* GaO (gallium monoxide) in Imm2, no. 44: r²SCAN largest longitudinal piezoelectric stress constant 0.94 C/m2, largest longitudinal piezoelectric charge coefficient 7.4 pC/N, maximum piezoelectric strain constant in shear 6.8 pC/N, hydrostatic piezoelectric strain coefficient (magnitude) 9.5 pC/N, largest longitudinal open-circuit electric field per unit uniaxial stress 101 mV m/N, highest thickness coupling coefficient k_t² 10.4 %
* AgCuHgSnTe₄ in I4̄, no. 82, electrons: r2SCAN+SOC (remark: The undoped crystal's own electrons and holes change the coefficient by 10 μV/K or more up to 10¹⁹ per cm³ at 300 K, up to 10²⁰ at 600 K and up to 10²⁰ at 900 K, and the second set's often at heavier doping and lower temperature too. Those values hang on the overlap, and on giving electrons and holes the same relaxation time. r2SCAN can close a real gap. HSE06 gives these bands a gap of 0.11 eV) highest power factor normalised by the relaxation time at 300 K 2.6 ×10¹⁰ W/(m K² s), highest power factor normalised by the relaxation time at 600 K 9.0 ×10¹⁰ W/(m K² s), highest power factor normalised by the relaxation time at 900 K 16 ×10¹⁰ W/(m K² s)
* BaAg₂S₂ in P3̄m1, no. 164: r²SCAN (remark: without LO-TO splitting) highest Γ-point phonon frequency 256 1/cm
* Ba₂SrTe₃ in P3̄m1, no. 164, T = 600 K: r2SCAN+rVV10 median free path of the heat carriers 14 nm, median speed of heat-carrying phonons 1.7 km s⁻¹, median phonon scattering time for heat-carrying modes 7.2 ps